Computed values

Formula; Case; Theory; Remark; Result
Si(001)-(2×1):H with one C atom at the nearest non-bonded equivalent top-layer site to the reaction site; reaction H* + H* → H2(g) (recombinative desorption) at the two atoms of one dimer (Si-H and Si-H), periodic surface cell, 2.36 nm²; transition-state theory on RPBE//r2SCAN+rVV10; r2SCAN+rVV10 missed its lab check on barriers; "log10 of the rate constant of crossing the barrier in s⁻¹ (400 °C) -4.9; log10 of the rate constant of crossing the barrier in s⁻¹ (600 °C) -0.7; log10 of the rate constant of crossing the barrier in s⁻¹ (800 °C) 2.0; log10 of the rate constant of crossing the barrier in s⁻¹ (1000 °C) 3.8"
(101) face of α-cristobalite (SiO2) bearing 4.9 single silanols (≡Si–OH) per square nanometre; reaction O-H* + GeMe4 → O-GeMe3* + CH4 (first ligand exchange), slab area 1.63 nm² per cell; transition-state theory on HSE06-D3(BJ)//r2SCAN+rVV10 with a ωB97M-V cluster correction; r2SCAN+rVV10 missed its lab check on barriers; "log10 of the rate of crossing the barrier in s⁻¹ (from the gas at 1 Torr, per free site, 100 °C) -15.9; log10 of the rate of crossing the barrier in s⁻¹ (from the gas at 1 Torr, per free site, 200 °C) -12.3; log10 of the rate of crossing the barrier in s⁻¹ (from the gas at 1 Torr, per free site, 300 °C) -9.9; log10 of the rate of crossing the barrier in s⁻¹ (from the gas at 1 Torr, per free site, 400 °C) -8.2; log10 of the rate constant of crossing the barrier in s⁻¹ (from the adsorbed state, 100 °C) -11.3; log10 of the rate constant of crossing the barrier in s⁻¹ (from the adsorbed state, 200 °C) -6.5"
bare Ru(0001) surface; "surface Ru atom (bonded to 9 Ru, and to Zn of the adsorbate; level with the adsorbate-free surface's top heavy atom; one of 3 alike) beside the adsorbed product of the step ZnEt* → Zn* + Et* (earlier: ZnEt2 dissociates at its bond to Et), surface coverage 0.99 nm⁻²"; PBEsol ΔSCF on r2SCAN+rVV10 geometries; "its lab check passed, but had no case like this; the product may have lower forms"; "core-level Ru 3d5/2 binding energy (from the Fermi level, calibrated to one measured line) 279.62 eV; core-level Ru 3d5/2 binding-energy shift (relative to the substrate's own line) -0.38 eV"
bare a-InGaZnO4 surface; Hf atom (bonded to 4 Cl, and to 2 O of the surface) of intact adsorbed HfCl4, surface coverage 0.86 nm⁻²; r2SCAN ΔSCF on r2SCAN+rVV10 geometries; "not checked against measurements; one small patch, and a learned potential made the glass; less sure for a transition metal in a compound"; "core-level Hf 4f7/2 binding-energy shift (relative to Hf bonded to 4 Cl in gaseous HfCl4) -1.12 eV; initial-state part of the Hf 4f7/2 shift (relative to Hf bonded to 4 Cl in gaseous HfCl4) 0.08 eV; final-state (screening) part of the Hf 4f7/2 shift (relative to Hf bonded to 4 Cl in gaseous HfCl4) -1.20 eV"
clean cobalt (0001) surface; ordered monolayer of the phosphonic acid C11H25O4P (R-PO(OH)2 → RPO3H* + ½ H2, R = 11-hydroxyundecyl), 4.76 molecules/nm², 1 per cell; r2SCAN+rVV10 on rev-vdW-DF2 geometries; not checked against measurements; "reaction energy per molecule (from the uncoated surface and the gas, negative if favourable) -2.79 eV; work function of the uncoated surface 5.12 eV"
Ga segregated at the Σ5 (210)[001] symmetric tilt grain boundary in fcc Al; 0.89 nm² per solute atom; RPBE; the same calculation in r2SCAN missed its lab check; segregation energy from a substitutional site in bulk Al (negative if bound) (most stable site) -0.20 eV
bare Mo(110); "reaction Mo(PhEt)2 → C16H19Mo* + H* (by C-H scission; Mo(PhEt)2 = bis(ethylbenzene)molybdenum) at a full inhibitor layer of butanal (bound by butanal → C4H7O* + ½ H2; 5.9 per nm²), less one molecule per cell,, 1.54 nm² cell, gas at 10 Pa"; transition-state theory on rev-vdW-DF2//r2SCAN+rVV10; "not checked against measurements; with estimated vibrations"; "Arrhenius activation energy of the reaction from the adsorbed state (250 °C) 1.66 eV; log10 of the rate constant of the reaction from the adsorbed state in s⁻¹ (250 °C) -3.5; log10 of the reverse rate constant in s⁻¹ (250 °C) 5.1; log10 of the reaction probability per collision (250 °C) -17.7"
gas-phase reaction Zn(CF3)2 → Zn(CF3) + CF3; -; a collision-limit estimate on CCSD(T)//PBE0-D3(BJ); not checked against measurements; "log10 of an upper bound on the high-pressure rate constant in s⁻¹ (200 °C) -14.7; log10 of an upper bound on the high-pressure rate constant in s⁻¹ (300 °C) -8.7; log10 of an upper bound on the high-pressure rate constant in s⁻¹ (400 °C) -4.6"
dissociation of adsorbed cyclo[CCCH2CHCCHCHCH2] into cyclo[CCCH2CHCCCHCH2]* and H* on Rh(211); -; RPBE//rev-vdW-DF2; -; activation barrier from the adsorbed reactant 0.29 eV
gaseous Mg(NMe2)(OH); name: (dimethylamido)(hydroxo)magnesium; ωB97M-V without VV10//ωB97X-D3(BJ); not checked against measurements; mean static electronic polarizability 9.26 Å³
the gas-phase reaction MoCpEt(CO)3 → MoCpEt(CO)2 + CO; -; PBE0-D3(BJ); -; "Mo-C distance to the leaving ligand in the reactant 1.968 Å; total Wiberg-Mayer bond order to the leaving ligand 0.99; relaxed force constant of the bond that breaks 283 N/m; Bader charge on the leaving ligand in the reactant -0.28 e; electronic dissociation energy to unrelaxed fragments 233 kJ/mol"
O-deficient site (V_O) with added N close to the a-Al2O3/a-InGaZnO4 interface; depth in a-InGaZnO4 = 2.5 Å, relative to interface 2; r2SCAN; "one site in one model; not checked against measurements"; binding energy (positive if bound) relative to a free N atom (charge 0 before and after) 4.07 eV
gas-phase dissociative electron attachment e⁻ + i-Si4H10 → SiH(SiH3)2⁻ + SiH3; -; ωB97M-V//ωB97X-D3(BJ); not checked against measurements; thermochemical threshold energy at 0 K 0.95 eV
electron ionization of gaseous Ru(PF3)3 with neutral loss of Ru(PF3)2 to leave PF3⁺ and 2 free electrons; -; r2SCAN-D4//ωB97X-D3(BJ); "not checked against measurements; a ground state's spin is unsure"; thermochemical threshold energy at 0 K 12.83 eV
an N dangling bond (backed by two Si) near the interface of SiO2 on Si3N4 (model 2); 1.2 Å into the amorphous Si3N4 from interface 2, Fermi level at the VBM of amorphous Si3N4, against H2 molecules; HISS; "one site in one model; not checked against measurements"; "formation energy from the H-passivated site (charge +1) 2.45 eV; formation energy from the H-passivated site (charge 0) 2.92 eV; formation energy from the H-passivated site (charge -1) 5.05 eV"
Ir(OAc) + rearranged OAc⁺ + 2e⁻ channel in the electron ionization of gas-phase Ir(OAc)2; -; r2SCAN-D4//ωB97X-D3(BJ); "not checked against measurements; a ground state's spin is unsure"; thermochemical threshold energy at 0 K 12.94 eV